Simulation summary

At the HSE level, a hafnium monovacancy (V(Hf)) in hafnon (HfSiO₄) (charge -3, spin 1/2, about Cs symmetry, nucleus: O with 1 Si at 1.69 Å and 1 Hf at 2.35 Å, with the most spin) (remark: this charge is never the stable one) shows a local p-channel spin population (PAW-sphere projection) of 0.696 electrons.

At the HSE level, a substitutional nitrogen impurity at the oxygen site (N(O)) in quartz-type GeO₂ (charge +1, spin 1, about C1 symmetry, nucleus: O with 2 Ge at 1.72 to 1.76 Å, 2.85 Å from the atom with the most spin) (remark: a lower, rearranged state exists) shows a local p-channel spin population (PAW-sphere projection) of 0.015 electrons.

At the HSE level, a substitutional platinum impurity at the silicon site (Pt(Si)) in alpha-quartz SiO₂ (charge 0, spin 1, about C2 symmetry, nucleus: O with 1 Si at 1.63 Å and 1 Pt at 1.89 Å, 1.89 Å from the atom with the most spin, mean of 2 alike) shows a local p-channel spin population (PAW-sphere projection) of 0.188 electrons.

According to HSE, a boron–vacancy defect pair (B(Al)–V(Al)) in w-AlN (charge -2, spin 1/2, about C1 symmetry, nucleus: N with 1 B at 1.59 Å and 2 Al at 1.94 to 1.95 Å, with the most spin) has a local p-channel spin population (PAW-sphere projection) of 0.530 electrons.

At the HSE level, P on Si's site next to interstitial O in β-Si3N4 [P63/m] (charge 0, spin 1/2, about Cs symmetry, nucleus: N with 2 Si at 1.72 Å, with the most spin) shows a local p-channel spin population (PAW-sphere projection) of 0.511 electrons.

At the HSE level, As on Zr's site in monoclinic ZrO2 [P21/c] (charge 0, spin 1/2, about C1 symmetry, nucleus: O with 1 As at 1.78 Å and 2 Zr at 2.18 to 2.25 Å, 1.78 Å from the atom with the most spin) (remark: this charge is never the stable one) shows a local p-channel spin population (PAW-sphere projection) of 0.075 electrons.

According to HSE, a vacancy of N next to interstitial H in wurtzite GaN [P63mc] (charge +1, spin 1/2, about Cs symmetry, nucleus: N with 4 Ga at 1.90 to 1.95 Å, 4.76 Å from the atom with the most spin) (remark: this charge is never the stable one) has a local p-channel spin population (PAW-sphere projection) of 0.017 electrons.

According to HSE, a hydrogen interstitial defect (Hᵢ) in theta-Al₂O₃ (charge 0, spin 1/2, about Cs symmetry, nucleus: O with 3 Al at 1.77 to 1.87 Å, 2.21 Å from the atom with the most spin, mean of 2 alike) (remark: this charge is never the stable one) has a local p-channel spin population (PAW-sphere projection) of 0.033 electrons.

At the HSE level, an oxygen–zinc divacancy (V(O)–V(Zn)) in wurtzite ZnO (charge +1, spin 1/2, about C1 symmetry, nucleus: O with 3 Zn at 1.88 to 1.90 Å, 3.48 Å from the atom with the most spin) shows a local p-channel spin population (PAW-sphere projection) of 0.017 electrons.

According to HSE, a molybdenum interstitial defect (Moᵢ) in monoclinic HfO₂ [P2₁/c] (charge -3, spin 1/2, about C1 symmetry, nucleus: O with 4 Hf at 2.17 to 2.28 Å and 1 Mo at 2.23 Å, 2.23 Å from the atom with the most spin) (remark: this charge is never the stable one) has a local p-channel spin population (PAW-sphere projection) of 0.015 electrons.

According to HSE, a substitutional carbon impurity at the oxygen site (C(O)) in monoclinic Ga₂O₃ (charge +1, spin 1/2, on the O site with 3 Ga at a mean 1.87 Å, about Cs symmetry, nucleus: O with 1 C at 1.45 Å and 2 Ga at 1.99 to 2.00 Å, 1.45 Å from the atom with the most spin) (remark: this charge is never the stable one) has a local p-channel spin population (PAW-sphere projection) of 0.043 electrons.

At the HSE level, a hydrogen–hydrogen defect pair (Hᵢ–Hᵢ) in h-BN [P6₃/mmc] (at the measured lattice, charge +1, spin 1/2, about Cs symmetry, nucleus: N with 3 B at 1.44 to 1.46 Å, 2.16 Å from the atom with the most spin, mean of 2 alike) (remark: this charge is never the stable one) shows a local p-channel spin population (PAW-sphere projection) of 0.103 electrons.

At the HSE level, B on Si's site in Si2N2O [Cmc21] (charge 0, spin 1/2, about C1 symmetry, nucleus: O with 2 Si at 1.62 to 1.64 Å, 2.77 Å from the atom with the most spin) shows a local p-channel spin population (PAW-sphere projection) of 0.019 electrons.

According to HSE, a fluorine–nitrogen defect pair (F(O)–N(O)) in ZnGaInO₄ [P2/m] (Ga and Zn ordered in rows, charge +1, spin 1/2, on the O site with 2 Ga and 2 Zn at a mean 2.03 Å and the O site with 3 In and 1 Zn at a mean 2.12 Å, about Cs symmetry, nucleus: O with 2 Ga at 1.88 to 2.21 Å and 2 Zn at 1.96 to 1.98 Å, 2.79 Å from the atom with the most spin, mean of 2 alike) has a local p-channel spin population (PAW-sphere projection) of 0.028 electrons.

At the HSE level, a substitutional iron impurity at the tin site (Fe(Sn)) in cassiterite (SnO₂) (charge 0, spin 2, about D2h symmetry, nucleus: O with 1 Fe at 1.91 Å and 2 Sn at 2.11 to 2.12 Å, 1.91 Å from the atom with the most spin, mean of 4 alike) shows a local p-channel spin population (PAW-sphere projection) of -0.014 electrons.

According to HSE, a substitutional phosphorus impurity at the oxygen site (P(O)) in periclase (MgO) (charge +2, spin 1/2, about C2 symmetry, nucleus: O with 1 P at 1.74 Å and 4 Mg at 2.07 to 2.26 Å, 1.74 Å from the atom with the most spin) (remark: this charge is never the stable one) has a local p-channel spin population (PAW-sphere projection) of 0.030 electrons.